Computed values

* clean C54-TiSi2(001) relative to a-SiO2 with a surface coverage of 4.1 OH nm⁻², initial uptake of MoCl5 after the inhibitor bis(dimethylamino)dimethylsilane (100 Pa; a full layer wherever it stays), precursor at 10 Pa: transition-state theory on optB88-vdW//r2SCAN+rVV10 (no better than guessing on published processes) (remark: r2SCAN+rVV10 missed its lab check on sticking probabilities; first steps on ideal surfaces, not a film's selectivity; one patch of a glass that a learned potential made; the slab has a lower form; this approach missed its lab check on selectivity) log₁₀(r(TiSi2(001))/r(SiO2)), T = 250 °C 6.6